Compound, Case, Method, Remark, Result
reaction Al(N(CH3)2)2(Cp)* → Al(N(CH3)2)(Cp)* + N(CH3)2* on Al-terminated γ-TiAl(110), -, rev-vdW-DF2, this method puts whole depositions too far uphill, energy of reaction with all species adsorbed separately -0.34 eV
"polar orthorhombic (Pca21) HfO2 with Al on 12.5% of the cation sites and compensating vacancies on 3.12% of the O sites, with the dopants filling adjacent cation planes in turn, normal to the polar phase's b axis", "stress-free, Hf28Al4O62 cell, uniform polarization reversal with oxygen crossing the cation planes, through Pbcm", r2SCAN+rVV10, -, volume per cation site at the transition state 31.72 Å3; calculated Eg (at the transition state) 4.4 eV
substitutional nitrogen impurity (N_O) in amorphous In-Ga-Zn-O of composition In:Ga:Zn = 2:1:3, "local environment of the original O: three In–O bonds (2.05, 2.28, 2.29 Å), one Zn–O bond (2.16 Å)", HISS, "a learned potential made the glass; not checked against measurements, and a related check on crystals missed; a single hole may be bound too weakly; one site in one model", effective U of the defect -0.07 eV
gas-phase Si2H6 activation by Ni(PF3)3 through oxidative addition to yield Ni(SiH3)2(PF3)3, -, r2SCAN-D4//ωB97X-D3(BJ), the same calculation in ωB97M-V missed its lab check on transition metals' reaction enthalpies, ΔrH(298 K) -100.6 kJ/mol